DFT results

| compound | symmetry | method | calculated energy band gap [eV] |
|---|---|---|---|
| HfMnH3 | Cmcm, no. 63 | r²SCAN | 0.00 |